Simulation summary

Within r2SCAN, a tellurium-for-selenium substitution (site 1 of 3) in a sheet of Hf2SSe3 (sublattice concentration 1/18) is found to have an a-axis length of 3.751 Å, a lattice parameter b of 6.493 Å, a geometric thickness (center to center of the outermost atoms) of 3.483 Å, an average distance from the dopant site to its 3 nearest neighbors of 2.896 Å and a relative change in area per atom of 0.462 %.
Within PBEsol, PuPd5Al2 (C2/m) is found to have an a-axis length of 5.814 Å, a lattice parameter b of 5.815 Å and a lattice constant c of 7.961 Å.
CaMg2MnSe4 (Fmmm) was studied in r2SCAN, where its a-axis length equals 7.960 Å, its lattice parameter b equals 7.963 Å and its lattice constant c equals 11.05 Å.
Within r2SCAN, GaAl7P8 (P-42m) is found to have an a-axis length of 5.478 Å and a lattice constant c of 10.94 Å.
Within r2SCAN, a cadmium-for-calcium substitution in SrCaPI (R3m) (sublattice concentration 1/7) is found to have an a-axis length of 4.407 Å, a lattice constant c of 22.95 Å, an average distance from the dopant site to its 3 nearest neighbors of 2.604 Å and a relative change in volume per atom of -0.434 %.
Within r2SCAN, SrAuBi (F-43m) is found to have an a-axis length of 7.140 Å.
Al substituting for Hg in Cu2HgI4 (P-42m) (1 in 4) was studied in r2SCAN, where its a-axis length equals 6.123 Å, its lattice constant c equals 6.284 Å, its average distance from the dopant site to its 4 nearest neighbors equals 2.596 Å and its relative change in volume per atom equals 0.126 %.
Pd substituting for Hf in Hf2S (P63/mmc) (3.57% Pd) was studied in r2SCAN, where its a-axis length equals 3.373 Å, its lattice constant c equals 11.77 Å, its average distance from the dopant site to its 3 nearest neighbors equals 2.762 Å and its relative change in volume per atom equals -0.248 %.
An indium-for-palladium substitution (site 2 of 4) in YV2Pd9 (P4/mmm) (sublattice concentration 1/18) was studied in r2SCAN, where its a-axis length equals 3.969 Å, its lattice constant c equals 11.98 Å, its average distance from the dopant site to its 12 nearest neighbors equals 2.834 Å and its relative change in volume per atom equals 2.089 %.
A tantalum-for-osmium substitution in Li2NbOsO6 (R-3) (sublattice concentration 1/4) was studied in r2SCAN (remark: not the ground state), where its a-axis length equals 5.133 Å, its lattice constant c equals 13.65 Å, its average distance from the dopant site to its 6 nearest neighbors equals 1.976 Å and its relative change in volume per atom equals 0.668 %.
Ca5MnSe6 (C2/m) was studied in r2SCAN, where its a-axis length equals 7.174 Å, its lattice parameter b equals 12.43 Å and its lattice constant c equals 7.172 Å.
An antimony-for-bismuth substitution in Bi2MnNiO6 (P2_1/c) (sublattice concentration 1/8) was studied in HSE06, where its a-axis length equals 5.338 Å, its lattice parameter b equals 5.652 Å, its lattice constant c equals 9.389 Å, its average distance from the dopant site to its 8 nearest neighbors equals 2.499 Å and its relative change in volume per atom equals 1.340 %.
Within r2SCAN, a selenium-for-phosphorus substitution (site 1 of 2) in Ga3PAsSb (P3m1) (sublattice concentration 1/8) is found to have an a-axis length of 4.101 Å, a lattice constant c of 19.92 Å, an average distance from the dopant site to its 4 nearest neighbors of 2.618 Å and a relative change in volume per atom of 1.331 %.
A chlorine-for-sulfur substitution in Ag2In2SSe3 (C2) (sublattice concentration 1/4) was studied in r2SCAN, where its a-axis length equals 13.31 Å, its lattice parameter b equals 6.147 Å, its lattice constant c equals 6.087 Å, its average distance from the dopant site to its 4 nearest neighbors equals 2.869 Å and its relative change in volume per atom equals 2.296 %.
Within r2SCAN, CaAuZn2 (Cmcm) is found to have an a-axis length of 4.515 Å, a lattice parameter b of 10.00 Å, a lattice constant c of 6.869 Å, a mass density of 7.875 g/cc, a mean distance to the closest neighbouring atom of 2.702 Å and a shortest interatomic distance of 2.583 Å.
ScPtAgZn (F-43m) was studied in r2SCAN, where its a-axis length equals 6.420 Å, its mass density equals 10.38 g/cc, its mean distance to the closest neighbouring atom equals 2.780 Å and its shortest interatomic distance equals 2.780 Å.
As measured, LaNiO3 (R-3c) has a = 5.452, c = 13.157 Å (rhombohedral perovskite) and a density of 7.219 g/cm³ (rhombohedral). rhombohedral LaNiO3 was studied in r2SCAN, where its a-axis length equals 5.465 Å, its lattice constant c equals 13.07 Å, its mass density equals 7.240 g/cc, its mean distance to the closest neighbouring atom equals 2.039 Å and its mean bond length at the Ni site for 6-fold coordination equals 1.940 Å.
Ta2TiSi3C6 (P3m1) was studied in r2SCAN, where its a-axis length equals 3.209 Å and its lattice constant c equals 16.23 Å.
A sulfur-for-oxygen substitution (site 4 of 11) in Bi4Ta2O11 (P-1) (sublattice concentration 1/22) was studied in HSE06, where its a-axis length equals 6.815 Å, its lattice parameter b equals 7.689 Å, its lattice constant c equals 9.923 Å, its average distance from the impurity site to its closest neighbour equals 2.457 Å and its relative change in volume per atom equals 2.405 %.
Ni2Cu2Al3 (R3m) was studied in r2SCAN, where its a-axis length equals 2.693 Å, its lattice constant c equals 42.30 Å, its mass density equals 6.101 g/cc, its mean distance to the closest neighbouring atom equals 2.474 Å and its shortest interatomic distance equals 2.407 Å.
Within r2SCAN, Ti4AgIn3 (Fmmm) is found to have an a-axis length of 5.885 Å, a lattice parameter b of 5.888 Å and a lattice constant c of 17.00 Å.
A fluorine-for-oxygen substitution (next to 3 Cd and 1 Cu) in CuCdZn2O4 (P3m1) (25% F substitution) was studied in r2SCAN, where its a-axis length equals 3.269 Å, its lattice constant c equals 11.44 Å, its average distance from the dopant site to its 4 nearest neighbors equals 2.299 Å and its relative change in volume per atom equals 3.503 %.
Within HSE06, a germanium-for-oxygen substitution (4-fold site) in M-YNbO4 (sublattice concentration 1/16) is found to have an a-axis length of 7.163 Å, a lattice parameter b of 11.22 Å, a lattice constant c of 4.987 Å, an average distance from the impurity site to its closest neighbour of 1.987 Å and a relative change in volume per atom of 5.857 %.
Ni17PtSi6 (C2) was studied in r2SCAN, where its a-axis length equals 9.368 Å, its lattice parameter b equals 8.641 Å and its lattice constant c equals 6.381 Å.